Computed values

Q: What does r2SCAN+rVV10 give for a surface P atom (bonded to 3 In, and to Ti of the adsorbate; 0.3 Å below the adsorbate-free surface's top heavy atom) beside the adsorbed product of the step TiCl4 → TiCl3* + Cl* on bare InP(110) (coverage 0.68 per nm²) (remark: the product may have lower forms)?
A: The minimum P–In bond length is 2.59 angstrom, the longest P–In bond is 2.70 angstrom and the phosphorus–titanium bond distance to the adsorbate is 2.34 angstrom.